First-principles data

| Formula | Case | Method | Remark | d$_{avg}$ of the bonds involved in the stretching mode [Å] | Longitudinal Cartesian force constant between the bonded atoms [eV/Å²] |
|---|---|---|---|---|---|
| OH-terminated α-cristobalite SiO$_2$(101) with 4.9 single Si-OH groups per nm² | band of the C-C stretch of CH bonded to two C and Hf (the lower in wavenumber of 2 such; 2 modes per cell) at the reacting site after the step O-H* + HfCp2Cl2 → O-Hf(C5H5)2Cl* + HCl, simulation cell of 1.6 nm² | r2SCAN+rVV10 | the product may have lower forms | 1.415 | 29.3 |